Simulation summary

Compound & Space group & Case & Functional & Remark & Isotropic ³⁵Cl hyperfine coupling a [MHz] & Axial ³⁵Cl hyperfine coupling b (A∥ = a + 2b) [MHz] \\
\hline
monoclinic Ga$_{2}$O$_{3}$ & - & chlorine-calcium pair (ClO–CaGa), charge +1, spin 1/2, on the O site with 3 Ga at a mean 1.91 Å and the Ga site with 6 O at a mean 2.00 Å, about C1 symmetry, nucleus: Cl with 2 Ga at 2.24 to 2.41 Å and 1 Ca at 2.55 Å, part of the defect, 3.39 Å from the atom with the most spin & HSE06 & the isotropic part lacks core polarization; in a test radical the isotropic part was over 25% off the all-electron value & -0.38 & 0.21 \\
monoclinic ZrO2 & P21/c & Cl on O's site next to interstitial F, charge -1, spin 1/2, on the O site with 3 Zr at a mean 2.09 Å, about C1 symmetry, nucleus: Cl with 4 Zr at 2.48 to 2.85 Å, 5 O at 2.54 to 2.82 Å and 1 F at 2.55 Å, part of the defect, 2.48 Å from the atom with the most spin & DD-PBE0 on HSE06 geometries & the isotropic part lacks core polarization & -3.83 & -0.50 \\